Experiment gives SO3 (phase not stated) a static permittivity of 3.64 (292 K, at 357 MHz). With r2SCAN+rVV10, we obtain for SO3 (P2_1/c, monoclinic) a static dielectric constant of 5.
With hybrid DFT (HSE06), we obtain for Ba2CaB6O12 (R-3) a static dielectric constant of 8.
Calculations on α-CaAlF5 (C2/c, monoclinic) with DFT (r2SCAN) yield a static dielectric constant of 6.
Calculations on V2Te4O13 (P2_1/c, monoclinic) with r2SCAN+D4 yield a static dielectric constant of 22.
In the lab, KN3 (I4/mcm) shows a static permittivity of 6.9. Calculations on KN3 (R-3m) with DFT (r2SCAN) yield a static dielectric constant of 8.
Calculations on Te2SeO7 (Pnma) with r2SCAN+D4 yield a static dielectric constant of 15.
Calculations on K2SeBr2Cl4 (I4/m) with r2SCAN+rVV10 yield a static dielectric constant of 8.
Experimentally, AlSbO4 (P42/mnm) has a static permittivity of 6.3 (ceramic, at 4 GHz). With DFT (r2SCAN), we obtain for AlSbO4 (I4_1md, tetragonal) a static dielectric constant of 10.
With DFT (r2SCAN), we obtain for cubic perovskite CsMgCl3 (Pm-3m) a static dielectric constant of 8.
Calculations on CaGa2Te4 (I422, tetragonal) with DFT (r2SCAN) yield a static dielectric constant of 18.
Experimentally, Sr(N3)2 (Fddd) has a static permittivity of 8.3. With DFT (r2SCAN), we obtain for Sr(N3)2 (I4/mmm) a static dielectric constant of 6.
With r2SCAN+rVV10, we obtain for KBP2O7 (P-1) a static dielectric constant of 4.
Calculations on TlSbO3 (P-31c) with DFT (r2SCAN) yield a static dielectric constant of 10.
As measured, SrF2 (Fm-3m) has a static permittivity of 6.5 (fluorite, 298 K). With hybrid DFT (HSE06), we obtain for cubic SrF2 (Fm-3m, cubic) a static dielectric constant of 7.
Calculations on RbBiTi2O6 (Imm2, orthorhombic) with DFT (LDA) yield a static dielectric constant of 91.
With hybrid DFT (HSE06), we obtain for LiCuTa2O6 (R3, rhombohedral) a static dielectric constant of 57.
Calculations on K3Bi2(PO4)3 (C2/c) with DFT (r2SCAN) yield a static dielectric constant of 14.
With DFT (r2SCAN), we obtain for Sr7W4O19 (C2/c) a static dielectric constant of 30.
With DFT (r2SCAN), we obtain for BiCuS2 (Cmc2_1, orthorhombic) a static dielectric constant of 20.
Calculations on α-TaO(PO4) with DFT (r2SCAN) yield a static dielectric constant of 12.
Calculations on Sn2O3 (Pmn2_1, orthorhombic) with r2SCAN+rVV10 yield a static dielectric constant of 11.
With r2SCAN+rVV10, we obtain for Rb2Te9 (C2, monoclinic) a static dielectric constant of 30.
With DFT-PBE, we obtain for LuTeCl (P2_1/m, monoclinic) a static dielectric constant of 9.
With DFT (r2SCAN), we obtain for BaGaO(BO3) (P3) a static dielectric constant of 10.
Calculations on ThGeO4 (P-43m) with DFT (r2SCAN) yield a static dielectric constant of 25.
With DFT (r2SCAN), we obtain for Rb2NiTe2 (Immm, orthorhombic) a static dielectric constant of 10.
Calculations on Al(SCN)S (P2_1/m, monoclinic) with DFT (LDA) yield a static dielectric constant of 12.
Calculations on SrBrO2(ClO2) (Cm) with DFT (r2SCAN) yield a static dielectric constant of 8.
Calculations on Cs2BaF4 (Cmmm, orthorhombic) with DFT (r2SCAN) yield a static dielectric constant of 6.
Calculations on CaMg2GaN3 (Imm2, orthorhombic) with DFT (r2SCAN) yield a static dielectric constant of 12.
Experimentally, MoO3 (Pnma) has a static permittivity of 17 (at 1 kHz). Calculations on MoO3 (Cc) with DFT (r2SCAN) yield a static dielectric constant of 20.
With DFT (r2SCAN), we obtain for CeP2O7 (Pca2_1, orthorhombic) a static dielectric constant of 9.